According to DFT-PBE, the rhombohedral SiGe (11-20) surface in R-3m (H-capped slab of thickness 6.0 Å) has an ionisation energy of 4.76 eV. According to HSE06@PBE, the trigonal GaAlP2 (11-20) surface in P3m1 (film thickness 7.8 Å) has an ionisation energy of 6.14 eV. At the DFT-PBEsol level, Cl on the Br site in a sheet of MoAsBr (on 1 of 12 sublattice sites) (remark: doubtful) shows an ionisation energy of 6.00 eV. At the hybrid DFT (HSE06) level, the (11-20) facet of rhombohedral ZnGeN2 (zinc germanium nitride) in R3m (film thickness 8.1 Å) shows an ionisation energy of 6.17 eV. According to HSE06@PBE, the ilmenite-type lithium niobate (0001) surface (film thickness 4.7 Å) has an ionisation energy of 7.81 eV. According to rVV10, a two-dimensional crystal of rhombohedral SnBiSbSe4 in R3m (1-layer-thick film) (remark: doubtful) has an ionisation energy of 5.67 eV. According to rVV10, the rhombohedral CdHgTe2 (11-20) surface in R3m (film thickness 9.2 Å) has an ionisation energy of 5.09 eV. According to optB88-vdW, the trigonal ScInN2 (11-20) surface in P3m1 (film thickness 3.5 Å) has an ionisation energy of 4.75 eV. At the DFT-PBE level, the (11-20) facet of rhombohedral YAlO3 (yttrium orthoaluminate) in R-3c (film thickness 5.3 Å) shows an ionisation energy of 6.23 eV. According to rev-vdW-DF2, a two-dimensional crystal of molysite (ferric chloride) in R-3 (1-layer-thick film) (remark: not the ground state) has an ionisation energy of 7.36 eV. According to PBE0@PBE, the α-quartz germanium dioxide (0001) surface (film thickness 7.7 Å) has an ionisation energy of 10.03 eV. At the DFT (LDA) level, a two-dimensional crystal of trigonal Ge2Bi2Se5 in P-3m1 (2L) shows an ionisation energy of 5.55 eV. At the hybrid DFT (HSE06) level, the (11-20) surface of PbCdSeTe in R3m (4.3 Å film) shows an ionisation energy of 5.56 eV. According to DFT-PBE, the trigonal In3AlN4 (11-20) surface in P3m1 (film thickness 3.4 Å) has an ionisation energy of 5.62 eV. At the vdW-DF-cx level, a two-dimensional crystal of trigonal WSSe in P-3m1 (1-layer-thick film) (remark: doubtful) shows an ionisation energy of 5.88 eV. According to DFT-PBEsol, a (100) film of Ga2Al3As5 (about 8 Å thick ({110} on the underlying cubic axes), with Sb for the outermost As) has an ionisation energy of 4.64 eV. At the DFT-PBE level, the zincblende indium antimonide (110) surface in F-43m (film thickness 9.2 Å) shows an ionisation energy of 4.51 eV. When it is measured, the ionisation energy is 4.84 eV (single crystal, (110) face, 1x1 surface). At the DFT-PBE level, the rhombohedral InGaPAs (11-20) surface in R3m (film thickness 4.1 Å) shows an ionisation energy of 5.33 eV. According to PBE+U, the monoclinic ScCu3In2O6 (010) surface in C2/m (film thickness 9.8 Å) has an ionisation energy of 4.49 eV. According to PBE+D3(BJ), a two-dimensional crystal of monoclinic MoSSe in Pm (1-layer-thick film) (remark: doubtful) has an ionisation energy of 6.01 eV. At the PBE+D3 level, a two-dimensional crystal of rhombohedral Sb2SeTe2 in R3m (3L) (remark: doubtful) shows an ionisation energy of 4.20 eV. According to DFT-PBEsol, the tetragonal Sr4BiSb (100) surface in I4mm (film thickness 5.0 Å) has an ionisation energy of 2.36 eV. According to HSE03, a two-dimensional crystal of rhombohedral Al2SeS in R3m (1-layer-thick film) has an ionisation energy of 6.48 eV. According to RPBE+D3(BJ), a two-dimensional crystal of monoclinic BiSbTe3 in P21/m (1-layer-thick film) has an ionisation energy of 5.06 eV. According to DFT (r2SCAN), the (110) facet of orthorhombic tridymite (silica) in C2221 (film thickness 4.4 Å) has an ionisation energy of 8.76 eV. In experiments on SiO2 (amorphous), the ionisation energy is 9.4 eV. According to DFT-PBE, a two-dimensional crystal of WMoS4 has an ionisation energy of 5.84 eV. At the PW91 level, the (11-20) facet of rhombohedral Sc2O3 (scandium oxide) in R3m (film thickness 5.1 Å) shows an ionisation energy of 5.51 eV. According to DFT (r2SCAN), the (001) surface of rock-salt MgS in Fm-3m (15.5 Å film) has an ionisation energy of 5.72 eV. According to PBE+D3(BJ), the tetragonal CsKH2F4 (100) surface in I422 (film thickness 11.9 Å) (remark: doubtful: the cells may differ in a second way, such as a distortion that only some of them made, so their differences needn't come from the stated change) has an ionisation energy of 7.49 eV. At the DFT-PBE level, the orthorhombic MgCd3O4 (010) surface in Amm2 (film thickness 13.0 Å) shows an ionisation energy of 5.48 eV. At the DFT-PBEsol level, the orthorhombic LaSO (110) surface in Cmce (film thickness 5.4 Å) shows an ionisation energy of 3.99 eV. At the DFT-PBE level, the (010) surface of orthorhombic ZnSb in Pbca (11.5 Å film) shows an ionisation energy of 4.34 eV.